First-principles data

| compound | symmetry | system | functional | remark | result |
|---|---|---|---|---|---|
| Cu1 O3 P1 | No. 148 | hole carriers | r2SCAN + SOC | The holes are so heavy that they may hop rather than move in bands, which the calculation assumes | Seebeck coefficient at 300 K (doping 1e+18 per cm³) 836 μV/K; Seebeck coefficient at 300 K (doping 1e+19 per cm³) 638 μV/K; Seebeck coefficient at 300 K (doping 1e+20 per cm³) 439 μV/K; Seebeck coefficient at 300 K (doping 1e+21 per cm³) 236 μV/K |
| O6 Pt1 Te1 Zn1 | No. 102 | - | DFT (r2SCAN) | - | highest phonon frequency 788 cm-1; highest longitudinal phonon frequency at gamma 774 cm-1; mean phonon frequency 390 cm-1; Debye temperature of the mean phonon frequency 747 K; widest phonon gap 111 cm-1; zero point energy 72.5 meV/atom |
| Lu1 Se2 Tl1 | No. 166 | - | r2SCAN+rVV10 | - | volume 27.4 Å³/atom |
| Cd1 P1 Sb1 | No. 5 | - | r2SCAN+rVV10 and r2SCAN | signs depend on the cell's orientation | piezoelectric stress coefficient (e14) -0.01 C/m²; piezoelectric stress coefficient (e16) -0.05 C/m²; piezoelectric stress coefficient (e21) -0.31 C/m²; piezoelectric stress coefficient (e22) 0.05 C/m²; piezoelectric stress coefficient (e23) -0.55 C/m²; piezoelectric stress coefficient (e25) 0.31 C/m² |
| low clinoenstatite MgSiO3 | - | calculated at 600 K | DFT (r2SCAN) | - | lattice thermal conductivity 4.8 W/(m K); isotopically pure lattice thermal conductivity 4.8 W/(m K); lattice thermal conductivity in 100 nm grains 4.0 W/(m K); lattice thermal diffusivity 1.4 mm²/s; isochoric heat capacity 3.47 MJ/(m³ K); heat capacity weighted anharmonic linewidth percent of frequency 2.4 |
| gamma-LiFeO2 | No. 141 | - | r2SCAN+U | - | mean phonon frequency (Li) 367 cm-1; mean phonon frequency (Fe) 246 cm-1; mean phonon frequency (O) 417 cm-1 |
| Cs2AlP3O10 | P21/c | at 600 K | DFT (r2SCAN) | - | lattice thermal conductivity 0.65 W/(m K); isotopically pure lattice thermal conductivity 0.65 W/(m K); lattice thermal conductivity in 100 nm grains 0.64 W/(m K); lattice thermal diffusivity 0.30 mm²/s; isochoric heat capacity 2.18 MJ/(m³ K); heat capacity weighted anharmonic linewidth percent of frequency 7.6 |
| C2 Ti2 V1 | No. 12 | - | DFT (r2SCAN) | - | mean phonon frequency (Ti) 290 cm-1; mean phonon frequency (V) 263 cm-1; mean phonon frequency (C) 601 cm-1 |
| Li2 O3 Si1 | No. 36 | - | DFT (r2SCAN) | - | strongest Raman line 978 cm-1; strongest Raman line percent of area 29; strongest Raman line efficiency 15 ×10⁻⁹ per cm per sr; total Raman efficiency 51 ×10⁻⁹ per cm per sr; mean electronic permittivity 2.56 |
| orthorhombic SiP2 | No. 62 | - | r2SCAN+rVV10 | - | mean on site force constant (Si) 254 N/m; mean on site force constant (P) 193 N/m |
| Au2 Ba1 S4 Sn1 | No. 20 | - | HSE06 + SOC | - | undoped carriers of each sign (900 K) 6e+15 per cm³ |
| Cd1 S1 Se1 Zn1 | No. 156 | hole carriers | HSE06 + SOC | - | highest power factor over relaxation time (with a coefficient of at least 100 microvolt per K, 300 K) 5.6 ×10¹⁰ W/(m K² s); highest power factor over relaxation time (with a coefficient of at least 100 microvolt per K, 600 K) 20 ×10¹⁰ W/(m K² s) |
| Ca2 Se3 Sn1 | No. 164 | - | r2SCAN+rVV10 | without LO-TO splitting | highest zone-center phonon 253 cm-1 |
| Ni1 O5 Ti2 | No. 63 | - | r2SCAN+U | - | vibrational free energy (50 K) 70 meV/atom; vibrational free energy (100 K) 69 meV/atom; vibrational free energy (200 K) 62 meV/atom; vibrational free energy (298 K) 48 meV/atom; vibrational free energy (600 K) -31 meV/atom; vibrational free energy (1000 K) -190 meV/atom |
| ordered Mg0.25Cd0.75Te | No. 215 | - | r2SCAN+rVV10 | - | mean linear thermal expansion at 300 K 4.8 ppm/K; mean linear thermal expansion from 300 to 1000 K 5.1 ppm/K; fully quasi harmonic thermal expansion at 300 K 5.0 ppm/K; mean Gruneisen parameter at 300 K 0.50; thermal pressure at 300 K 0.59 MPa/K; zero point swelling 0.31 % of volume |
| B2 O4 Pd1 | No. 122 | - | r2SCAN + SOC | The undoped crystal's own electrons and holes change the coefficient by 10 μV/K or more up to 10¹⁹ per cm³ at 900 K, and the second set's often at heavier doping and lower temperature too. Those values hang on the gap, and on giving electrons and holes the same relaxation time. r2SCAN usually makes a gap too narrow. HSE06 gives these bands a gap of 2.92 eV | undoped Seebeck coefficient (600 K) -735 μV/K; undoped Seebeck coefficient (900 K) -551 μV/K |
| O5 Sn2 W1 | No. 14 | - | hybrid DFT (HSE06) | - | electronic permittivity 5.08; refractive index 2.25; birefringence 0.237; reflectance below the gap 0.148; electronic polarisability 18.0 Å³ per formula unit |
| Bi2 Pd4 Sb2 Zr3 | No. 121 | - | r2SCAN + SOC | The undoped crystal's own electrons and holes change the coefficient by 10 μV/K or more up to 10¹⁸ per cm³ at 600 K and up to 10¹⁹ at 900 K, and the second set's often at heavier doping and lower temperature too. Those values, of which some even have their sign reversed, hang on the gap, and on giving electrons and holes the same relaxation time. HSE06 gives these bands a gap of 0.78 eV | undoped Seebeck coefficient (600 K) -70 μV/K; undoped Seebeck coefficient (900 K) -90 μV/K |
| Al2 Ba1 O8 Si2 | No. 147 | - | DFT (r2SCAN) | - | highest mode slope 6.2 cm-1/GPa; highest mode Gruneisen parameter 0.45; least Gruneisen parameter of modes from 50 cm-1 -1.15; bulk modulus 87 GPa |
| Ca2 Mo1 O5 | No. 5 | - | DFT (r2SCAN) | - | formation energy -2.80 eV/atom |
| In2 S3 Se1 Zn1 | No. 1 | - | r2SCAN+rVV10 and r2SCAN | signs depend on the cell's orientation | piezoelectric strain coefficient (d31) -2.5 pC/N; piezoelectric strain coefficient (d32) 2.1 pC/N; piezoelectric strain coefficient (d33) 0.3 pC/N; piezoelectric strain coefficient (d34) -0.4 pC/N; piezoelectric strain coefficient (d35) -1.0 pC/N; piezoelectric strain coefficient (d36) 9.3 pC/N |
| Li1 Nb3 O8 | No. 63 | hole carriers | r2SCAN + SOC | The holes are so heavy that they may hop rather than move in bands, which the calculation assumes | Seebeck coefficient at 300 K (doping 1e+18 per cm³) 738 μV/K; Seebeck coefficient at 300 K (doping 1e+19 per cm³) 540 μV/K; Seebeck coefficient at 300 K (doping 1e+20 per cm³) 342 μV/K; Seebeck coefficient at 300 K (doping 1e+21 per cm³) 146 μV/K |
| Ga1 Ni2 Sb1 Ti2 | No. 122 | - | DFT (r2SCAN) | - | highest phonon frequency 314 cm-1; highest longitudinal phonon frequency at gamma 314 cm-1; mean phonon frequency 206 cm-1; Debye temperature of the mean phonon frequency 396 K; widest phonon gap 0 cm-1; zero point energy 38.4 meV/atom |
| Bi1 O4 Ru1 | No. 7 | - | r2SCAN and PBEsol+U | - | largest longitudinal e 3.06 C/m²; largest longitudinal d 39.0 pC/N; largest shear d 94.4 pC/N; size of hydrostatic d 12.9 pC/N; largest longitudinal g 66.5 mV m/N; largest thickness coupling k2 8.1 % |